DFT results

| Crystal | Symmetry | Case | Method | Remark | Result |
|---|---|---|---|---|---|
| CaCuN | P42/mmc, no. 131 | - | DFT-r2SCAN | doubtful | hole effective mass (harmonic mean over directions) 1.404 m₀ |
| RuLiZn2 | Fm-3m | - | DFT-PBEsol | - | direction-averaged Drude plasma frequency 5.311 eV; product of resistivity and electron mean free path, averaged over directions 10.35 10⁻¹⁶ Ω m²; VRH Poisson's ratio 0.345 |
| Cr2MoFe6Si3 | Immm | - | MACE-MPA-0 (machine-learned potential) | - | B0 231 GPa |
| orthorhombic platinum monosilicide | Pnma, no. 62 | ε_[001] = -1%, uniaxial | DFT-PBEsol | without LO-TO splitting | highest phonon wavenumber at q = 0 (without LO–TO splitting) 407 1/cm |
| ScZr2ZnN | P4/mmm, no. 123 | - | PET-OMat-S (machine-learned potential) | - | Voigt–Reuss–Hill shear modulus 82.57 GPa; VRH-averaged elastic modulus E 204.3 GPa; elastic constant C11 277.6 GPa; elastic constant C12 70.68 GPa; elastic constant C13 60.15 GPa; elastic constant C33 233.3 GPa |
| Ti6HfNb2In3 | Cmmm | -2.4% biaxial strain in the (001) plane | DFT-r2SCAN | - | V/N 18 Å3/atom |
| ordered Zn0.5Hg0.5O | R-3m, no. 166 | - | DFT-r2SCAN | without LO-TO splitting | highest phonon wavenumber at q = 0 (without LO–TO splitting) 659 1/cm |
| Zr2NbRuN4 | Pmm2, no. 25 | - | PET-OMat-S (machine-learned potential) | - | V/N 12 Å3/atom |
| hexagonal-diamond germanium | P63/mmc, no. 194 | - | DFT-HSE06 | - | computed lowest direct band-gap energy E_dir 0.316 eV |
| BTaO4 | F-43m, no. 216 | - | PET-OMat-S (machine-learned potential) | - | B0 132 GPa |
| TaRh2B4 | Immm, no. 71 | - | DFT-r2SCAN | - | V/N 9 Å3/atom |
| Hf3TiCN3 | P4/mmm, no. 123 | - | r2SCAN+D3(BJ)-ATM+SOC | - | formation enthalpy -1.8 eV/atom |
| SnMo3Se8 | R-3 | - | MACE-MPA-0 (machine-learned potential) | - | formation enthalpy -0.2 eV/atom |
| Zr6CoIn2 | P-62m, no. 189 | - | DFT-r2SCAN | without LO-TO splitting | highest phonon wavenumber at q = 0 (without LO–TO splitting) 206 1/cm |
| LiMoOsGa | F-43m | - | DFT-HSE06 | - | computed energy gap 0.0 eV |
| Ca4As2HI | R-3m, no. 166 | - | PBEsol+D3 | - | lowest zone-centre optic mode frequency (negative when imaginary) 61.35 1/cm |